Computed values

Task: estimate the r2SCAN meta-GGA result for Cr6C (C2/m).
Answer: formation energy per atom 0.13 eV atom⁻¹

Q: What does r2SCAN meta-GGA give for Sr2TaP2 (Ibam)?
A: The formation energy per atom is -0.92 eV atom⁻¹.